DFT results

Compound & Symmetry & Theory & Remark & E_mix (ref. CaO and MgO, both Fm-3m) [meV/atom] \\
\hline
calcium magnesium oxide Ca3MgO4 & Pm-3m, No. 221 & PBE+D3 & doubtful: the cell and its end members may not have kept one structure & 99.92 \\
calcium magnesium oxide CaMg3O4 & Pm-3m, No. 221 & PBE+D3 & - & 133.4 \\